Computed values

Crystal; Space group; Case; Theory; Remark; IP [eV]
tetragonal OsK₂O₂Cl₄; I4/mmm, no. 139; (101) surface plane, 16.3 Å thin film; DFT-LDA; -; 6.04
Na2CdSiSe4; I-4; (100) surface, 16.7 Å film; GGA-PBEsol; -; 5.62
Ga3AlP2Sb2; R3m; (11-20) surface, 4.1 Å film; GGA-PBEsol; -; 5.31
cubic CoCaLiH₆; F4̄3m, no. 216; (110) surface plane, 7.1 Å thin film; GGA-PBEsol; -; 4.89
tetragonal ThOPo; P4/nmm, no. 129; atomically thin sheet, 2 ML; HSE06+D3(BJ); -; 5.39
tetragonal CaCs₂Cl₂I₂; I4/mmm, no. 139; (100) surface plane, 13.5 Å thin film; r2SCAN meta-GGA; -; 5.53
tetragonal Li₂KSbSe₄; I4̄2m, no. 121; (100) surface plane, 10.5 Å thin film; HSE06 hybrid DFT; -; 6.44
cubic RuSeTe; P2₁3, no. 198; (001) surface plane, 9.2 Å thin film; HSE06 hybrid DFT; -; 5.30
cubic SiN₂; Pa3̄, no. 205; (001) surface plane, 4.4 Å thin film; HSE06 hybrid DFT; -; 6.54
SrVO3; P21/m; (010) surface, 4.0 Å film; HSEsol; -; 4.53
orthorhombic PdRb₂F₃Cl; Amm2, no. 38; (110) surface plane, 3.5 Å thin film; HISS; -; 7.08
trigonal CoSb₂O₆; P3̄1m, no. 162; (112̄0) surface plane, 10.4 Å thin film; HSE06 hybrid DFT; not the ground state; 7.53
monoclinic ordered LiTe₀.₅S₁.₅; P2₁/c, no. 14; (001) surface plane, 11.5 Å thin film; GGA-PBEsol; -; 5.48
monoclinic PtTeSe₄; C2/m, no. 12; atomically thin sheet, 1-layer; EV93; -; 4.83
CaInBr3; -; (010) film, about 14 Å thick, with Ag for the outermost In; HISS+SOC; -; 6.78
rhombohedral AgRbF₂; R3̄m, no. 166; (112̄0) surface plane, 12.3 Å thin film; MVS; -; 5.06
RbTlAu2I4; I222; (001) surface, 4.3 Å film; r2SCAN meta-GGA; -; 6.17
monoclinic SnCd₃K₂P₄; Cm, no. 8; (010) surface plane, 8.6 Å thin film; GGA-PBEsol; -; 4.23
rhombohedral AuLaO; R3̄m, no. 166; (112̄0) surface plane, 8.1 Å thin film; HSE06 hybrid DFT; -; 3.89
orthorhombic GeSSe; Pmm2, no. 25; atomically thin sheet, 2 ML; MS1; doubtful; 4.38
monoclinic In₂SrI₄; C2/m, no. 12; (100) surface plane, 6.1 Å thin film; DFT-LDA; -; 5.92
ZnSiO3; Pnc2; (010) surface, 14.4 Å film; vdW-DF3-opt2; -; 6.96
NaLi4NBr2; R-3m; (11-20) surface, 9.5 Å film; GGA-PBEsol; -; 3.42
monoclinic ScLaO₃; P2₁/m, no. 11; (001) surface plane, 19.2 Å thin film; HISS+SOC; -; 6.75
orthorhombic ordered Ga₀.₅In₀.₅As; Pmc2₁, no. 26; (110) surface plane, 3.6 Å thin film; sX-LDA; -; 5.70
monoclinic ordered GeS₀.₅Te₀.₅; P2₁/m, no. 11; (110) surface plane, 13.1 Å thin film; HSE06 hybrid DFT; -; 5.14
Bi₂Sb₄SeTe₈; -; atomically thin sheet; DFT-LDA; doubtful; 5.31
TiZnBaSe₄; -; (100) thin film, thickness t ≈ 12 Å (ordered-cell indices), Te substitution at the outermost Se sites; GGA-PBEsol; -; 5.67
triclinic SbAlTe₃; P1̄, no. 2; (001) surface plane, 21.5 Å thin film; r2SCAN meta-GGA; -; 4.39
tetragonal CrBaO₄; I4₁/amd, no. 141; (110) surface plane, 8.3 Å thin film; GGA-PBEsol; -; 6.83
monoclinic TiK₂Br₄I₂; C2/m, no. 12; (001) surface plane, 12.5 Å thin film; GGA-PBEsol; -; 5.96
monoclinic Mo₃Nb₂S₇Se₃; Cm, no. 8; atomically thin sheet, 1-layer; r2SCAN+D3(BJ); doubtful; 6.09